SevenNet-0 (machine-learned potential) predicts that Al$_2$TiLuO$_6$ [P4/mmm] has a ΔE$_f$ of -2.74 eV/atom. GFN1-xTB (tight binding) predicts that Ni$_3$RuSi$_8$ [C2/m] (at 4.5 GPa) has a volume per atom of 14.6 Å³ per atom. r2SCAN+rVV10 gives PtZrS$_4$ [C2/m] a conduction-band effective mass of 0.39 mₑ. AM05 predicts that Ga$_8$Zr [I4/mmm] (remark: doubtful: it includes the strain energy of another functional's geometry) has a ΔE$_f$ of -0.11 eV/atom.